Crystal  Symmetry  Case  Method  Bond length H-Sb (at the defect, 64-site cell, one k-point) [Å]
zinc-blende GaSb  No. 216  Hᵢ-Zn_Ga, defect charge 0, point group C3v  HSE06 at r²SCAN's lattice  1.725